α-cristobalite SiO2(101) surface with 4.9 single silanols/nm², etch step (*O)3Si(OCH3) + HF(g) → (*O)2SiF(OCH3) + *OH (HF breaking the Si-O back bond), 1.63 nm² cell by RPBE//r2SCAN+rVV10 (remark: not checked against measurements) -> pre-reaction adsorption energy (negative = favorable) -0.44 eV, relative energy of the product (separated reactants = 0) 0.90 eV, E(product) − E(separated reactants) at the best site found -0.10 eV
InGaZnO4 (amorphous, bare surface), C atom (in C2H5; bonded to 3 H and C) of reacted AlEt3 (split into C4H10Al (on O) and C2H5 (on Ga)), coverage 0.86 per nm² by PBEsol ΔSCF on r2SCAN+rVV10 geometries (remark: its lab check passed, but had no case like this; one small patch, and a learned potential made the glass; other products may be lower) -> C 1s BE (vs. E_vac of the adsorbate-free surface, one-point calibration to experiment) 290.56 eV